DFT results

| Compound | System | Method | Remark | Initial-state energy relative to the isolated neutral dangling bond, gas-phase H$_2$ and a hole at the Si valence-band maximum [eV] | E(TS) w.r.t. isolated neutral DB + gas-phase H$_2$ + hole at E$_{VBM}$(Si) [eV] | Product-state energy referenced to the neutral dangling bond alone, gaseous H$_2$ and a hole at the valence band edge of Si [eV] |
|---|---|---|---|---|---|---|
| Si dangling bond (backed by two Si and one O) near the interface of SiO2 on Si(001) (model 3) | 0.7 Å into the Si from interface 2, total charge +1, reaction: Si-H + H on an anion → bare Si + H2 | HSE06 | one path at one site in one model; the H2 is bound to the site; this method missed its lab check | -0.25 | -0.04 | -0.09 |